formula & space group & case & method & E$_{form}$ [eV per atom] \\
\hline
rhombohedral MoNbS$_4$ & R3m, no. 160 & 1/1 superlattice & r2SCAN+D3(BJ) & -1.2 \\